Compound & Case & Theory & Remark & Intrinsic activation energy (relative to the adsorbed reactant) [eV] & Transition-state energy relative to the separated reactants [eV] & Reverse barrier from the adsorbed products [eV] \\
\hline
ZnF2(110) with an extra ZnF2 formula unit & ligand transfer F* + AlCl(CH3)2 → Cl* + AlF(CH3)2, which hands Cl to the added Zn atom (originally bonded to 5 F), 1.65 nm^2 surface supercell & ωB97M-V//r2SCAN+rVV10 & r2SCAN+rVV10 missed its lab check on barriers; a higher saddle may lie on the way & 0.31 & -2.06 & 0.37 \\